First-principles data

## Ti-Nb-Ni-Pd compound Ti6Nb3NiPd2 (Cmmm, orthorhombic)
WC results
remark: doubtful: it includes the strain energy of another functional's geometry
energy of mixing from Ti2NbPd and Ti2NbNi in the P4/mmm structure: 7.247 meV/atom